Simulation summary

Formula & Symmetry & Case & Method & Result \\
\hline
NaIn$_3$ & I4/mmm & - & r2SCAN & mass per unit volume 6.049 g/cm³; mean nearest-neighbour distance 3.267 Å; a-axis length 4.620 Å; c 9.452 Å; Na-site bond length averaged over the 12 nearest neighbours 3.292 Å \\
Ba$_2$PtAu & Amm2 & at 3 GPa & LDA & electronic DOS in a window of about ±0.2 eV centered on the Fermi energy 0.534 states/eV per atom; Fermi-surface average of v$_F$ 5.318 10⁵ m/s \\